Simulation summary

Task: estimate the DFT-r2SCAN result for Cu2PdGe [I-4m2, No. 119].
Answer: hyperbolic spectral bandwidth Δ(ħω) 0.00 eV and ⟨ε2^inter⟩ (800–2500 nm) 30

Q: What does DFT-r2SCAN give for IrPt3B2 [C2/m, No. 12]?
A: The hyperbolic spectral bandwidth Δ(ħω) is 0.00 eV and the ⟨ε2^inter⟩ (800–2500 nm) is 37.

Task: estimate the DFT-r2SCAN result for Ag2InGa2 [P6_3/mmc, No. 194].
Answer: hyperbolic spectral bandwidth Δ(ħω) 0.00 eV and ⟨ε2^inter⟩ (800–2500 nm) 39

Task: estimate the DFT-r2SCAN result for Sc2Ga2Al [Fdd2, No. 43].
Answer: hyperbolic spectral bandwidth Δ(ħω) 0.00 eV and ⟨ε2^inter⟩ (800–2500 nm) 41

Task: estimate the DFT-r2SCAN result for Ti8MnCu3 [P4/mmm, No. 123].
Answer: hyperbolic spectral bandwidth Δ(ħω) 0.00 eV and ⟨ε2^inter⟩ (800–2500 nm) 42

Task: estimate the DFT-r2SCAN result for MgCuAl [Cmcm, No. 63].
Answer: hyperbolic spectral bandwidth Δ(ħω) 0.00 eV and ⟨ε2^inter⟩ (800–2500 nm) 37

Q: What does DFT-r2SCAN give for SrCu2Al9 [I4_1/amd, No. 141]?
A: The hyperbolic spectral bandwidth Δ(ħω) is 0.00 eV and the ⟨ε2^inter⟩ (800–2500 nm) is 93.

Task: estimate the DFT-r2SCAN result for Sr2Pt6GeSi [C2/m].
Answer: hyperbolic spectral bandwidth Δ(ħω) 0.00 eV and ⟨ε2^inter⟩ (800–2500 nm) 31